{"formula": "In1 Mg5", "sg": "No. 189", "case": "(0001)-plane biaxial strain: +2.4%, cell clamped out of plane", "xc": "PBE", "mean in-plane stress (negative in compression) [GPa]": 1.859}
{"formula": "Au4 Pd1", "sg": "No. 12", "case": "biaxial ε∥ = -1.5%, (010) plane", "xc": "PBEsol", "mean in-plane stress (negative in compression) [GPa]": -2.479}
{"formula": "sillimanite (Al2SiO5)", "case": "biaxial ε∥ = +3%, (100) plane", "xc": "PBEsol", "mean in-plane stress (negative in compression) [GPa]": 8.591}
{"formula": "ZrGe3Si2N8", "sg": "C2", "case": "+3% biaxial strain in the (001) plane, other dimensions held", "xc": "PBEsol", "mean in-plane stress (negative in compression) [GPa]": 11.28}
{"formula": "Sn2GeSeTe2", "sg": "P-3m1", "case": "-0.8% biaxial strain in the (0001) plane", "xc": "PBE", "mean in-plane stress (negative in compression) [GPa]": -0.548}
{"formula": "Ag1 Cu1 O2", "sg": "No. 12", "case": "biaxial ε∥ = -2%, (001) plane", "xc": "PBE", "remark": "doubtful", "mean in-plane stress (negative in compression) [GPa]": -2.493}
{"formula": "Ge1 Sb2 Sn1 Te5", "sg": "No. 8", "case": "biaxial ε∥ = +2%, (010) plane", "xc": "LDA", "mean in-plane stress (negative in compression) [GPa]": 1.501}
{"formula": "Mo3 Te8 W1", "sg": "No. 44", "case": "biaxial ε∥ = -2.4%, (010) plane", "xc": "rVV10", "mean in-plane stress (negative in compression) [GPa]": -3.579}
{"formula": "Hf1 O6 Si2", "sg": "No. 21", "case": "biaxial ε∥ = -2.4%, (100) plane", "xc": "PBE", "mean in-plane stress (negative in compression) [GPa]": -3.329}
{"formula": "InGaZnO4 (IGZO)", "sg": "No. 160", "case": "(0001)-plane biaxial strain: +2.4%, cell clamped out of plane", "xc": "PBE", "mean in-plane stress (negative in compression) [GPa]": 7.410}
{"formula": "Se1 Te1 Zn2", "sg": "No. 160", "case": "(0001)-plane biaxial strain: +2.4%, cell clamped out of plane", "xc": "PBEsol", "remark": "doubtful", "mean in-plane stress (negative in compression) [GPa]": 2.882}
{"formula": "Ge6 Pb2 Si3 Sn1", "sg": "No. 157", "case": "biaxial ε∥ = -2.4%, (0001) plane", "xc": "r²SCAN", "mean in-plane stress (negative in compression) [GPa]": -3.769}